DFT results

[r2SCAN meta-GGA] Bi₂PbMn₃ in P6₃/mmc: theoretical density = 9.18 g/cm^3, decomposition energy ΔE_d (compound minus competing phases) = 47 meV/atom, cohesive energy = 2.83 eV per atom, total DOS at the Fermi energy = 0.32 per eV per atom
[r2SCAN+U] Mn₂Rb₃Cl₇ in I4/mmm: theoretical density = 3.02 g/cm^3, decomposition energy ΔE_d (compound minus competing phases) = -1 meV/atom [lab value: density = 3.04 g/cm³ (Sr3Ti2O7 type, pycnometry)]
[r2SCAN+rVV10] KBe₂BO₃Cl₂ in R32: theoretical density = 2.13 g/cm^3, cohesive energy = 5.50 eV per atom
[r2SCAN meta-GGA] InAu₅Y₂ in R-3m: theoretical density = 12.93 g/cm^3, cohesive energy = 4.21 eV per atom, total DOS at the Fermi energy = 0.46 per eV per atom
[r2SCAN+rVV10] GaFeMnSe₄ in I-4: theoretical density = 4.89 g/cm^3, decomposition energy ΔE_d (compound minus competing phases) = 28 meV/atom, cohesive energy = 3.79 eV per atom
[r2SCAN meta-GGA] Hg₃PtMg₄Ba₂ in P4mm: theoretical density = 7.25 g/cm^3, cohesive energy = 2.26 eV per atom, total DOS at the Fermi energy = 0.64 per eV per atom
[r2SCAN meta-GGA] Ni₂MgCe₂ in P4/mbm: theoretical density = 6.88 g/cm^3, decomposition energy ΔE_d (compound minus competing phases) = 64 meV/atom, cohesive energy = 4.04 eV per atom, total DOS at the Fermi energy = 1.28 per eV per atom
[r2SCAN+rVV10] 1T-SiTe2 in P-3m1: theoretical density = 5.62 g/cm^3, decomposition energy ΔE_d (compound minus competing phases) = 122 meV/atom, cohesive energy = 3.24 eV per atom, total DOS at the Fermi energy = 0.49 per eV per atom [lab value: SiTe2 (CdI2 type, P-3m1): density = 4.39 g/cm³ (pycnometry)]
[r2SCAN+rVV10] Hf2ON2 in Pnma: theoretical density = 12.23 g/cm^3, decomposition energy ΔE_d (compound minus competing phases) = 87 meV/atom, cohesive energy = 7.61 eV per atom
[r2SCAN+U] FeMnY₂O₆ in P2₁/c: theoretical density = 5.65 g/cm^3
[r2SCAN meta-GGA] Cu₄NiY in P-6m2: theoretical density = 7.83 g/cm^3, decomposition energy ΔE_d (compound minus competing phases) = -5 meV/atom, cohesive energy = 4.28 eV per atom, total DOS at the Fermi energy = 0.53 per eV per atom
[r2SCAN+U] FeCs₃O₄ in I222: theoretical density = 2.76 g/cm^3, decomposition energy ΔE_d (compound minus competing phases) = 112 meV/atom
[r2SCAN+rVV10] PaTlSe₃ in P6₃mc: theoretical density = 6.83 g/cm^3, cohesive energy = 4.56 eV per atom
[r2SCAN meta-GGA] Al₂Cs₂Sb₂O₇ in P-3m1: theoretical density = 4.41 g/cm^3, decomposition energy ΔE_d (compound minus competing phases) = -46 meV/atom, cohesive energy = 4.90 eV per atom
[DFT (PBE)] ReO₂ in I4/mcm: theoretical density = 12.05 g/cm^3, decomposition energy ΔE_d (compound minus competing phases) = 1016 meV/atom, cohesive energy = 5.17 eV per atom, total DOS at the Fermi energy = 0.58 per eV per atom [lab value: ReO2 (phase not stated): density = 11.4 g/cm³ (298 K)]
[r2SCAN meta-GGA] PbNiGd in P-62m: theoretical density = 11.07 g/cm^3, decomposition energy ΔE_d (compound minus competing phases) = 13 meV/atom, cohesive energy = 4.28 eV per atom, total DOS at the Fermi energy = 0.39 per eV per atom
[r2SCAN+rVV10] Mn₃Ba₂As₃F in R-3m: theoretical density = 5.29 g/cm^3, decomposition energy ΔE_d (compound minus competing phases) = 100 meV/atom, cohesive energy = 4.22 eV per atom
[DFT (PBE)] Sc₄CaSi₃ in Cmcm: theoretical density = 3.01 g/cm^3, decomposition energy ΔE_d (compound minus competing phases) = 67 meV/atom, cohesive energy = 4.66 eV per atom, total DOS at the Fermi energy = 0.80 per eV per atom
[DFT (PBE)] Al₂Li₁₅Si₃ in R3m: theoretical density = 1.32 g/cm^3, decomposition energy ΔE_d (compound minus competing phases) = 13 meV/atom, cohesive energy = 2.44 eV per atom, total DOS at the Fermi energy = 0.19 per eV per atom
[r2SCAN+rVV10] BiNaO₂ in P4₂mc: theoretical density = 7.27 g/cm^3, decomposition energy ΔE_d (compound minus competing phases) = 64 meV/atom, cohesive energy = 3.80 eV per atom
[r2SCAN meta-GGA] Cs2TiGa2As4 in P42/mcm: theoretical density = 4.79 g/cm^3, decomposition energy ΔE_d (compound minus competing phases) = 3 meV/atom, cohesive energy = 3.27 eV per atom
[r2SCAN+rVV10] Ba₄S₃I₂ in C2/m: theoretical density = 4.20 g/cm^3, decomposition energy ΔE_d (compound minus competing phases) = 79 meV/atom, cohesive energy = 4.59 eV per atom
[r2SCAN+rVV10] NaIn4Br5 in Cmcm: theoretical density = 4.62 g/cm^3, decomposition energy ΔE_d (compound minus competing phases) = 56 meV/atom, cohesive energy = 2.81 eV per atom
[r2SCAN meta-GGA] Be₃ScAs₃ in R-3: theoretical density = 4.25 g/cm^3, cohesive energy = 4.04 eV per atom